Calculations on interstitial Ar in IrAl (Pm-3m) (most stable site, Ar next to 4 Al and 2 Ir) with DFT (r2SCAN) (remark: the real crystal is probably full of vacancies, unlike this ideal one) yield a lowest of the three local vibrational mode energies of Ar (host atoms fixed) of 39 meV, an energy quantum of the second-highest of the three localised argon vibrations with the host held fixed of 40 meV and a highest of the three localised-mode energies of argon (frozen host) of 47 meV.